First-principles data

1. α-cristobalite SiO2(101) with 4.9 single silanols per nm², band of the O-H stretch of OH bonded to Ru and Si (one mode per cell) at the reacting site before the step O-Ru(EtCp)* + N2H4 → O-Ru(NHNH2)* + EtCpH (earlier: Ru(EtCp)(dmpd) binds at O-H and loses dmpd as Hdmpd; dmpd = 2,4-dimethylpentadienyl), 1.6 nm² cell: DFT (PBEsol) (remark: such values missed their lab check in r2SCAN+rVV10; another conformer than in r2SCAN+rVV10) harmonic vibrational frequency 3492 cm⁻¹